Task: estimate the rev-vdW-DF2//r2SCAN+rVV10 result for HCOOH adsorbed on Si(110), with one H on each top Si atom (coverage 0.80 per nm², reacted: CH3O2 (with H from the surface, on Si)) (remark: not checked against measurements; other products may be lower).
Answer: adsorption energy with surface reaction, referenced to the gas-phase molecule (exothermic negative) -0.98 eV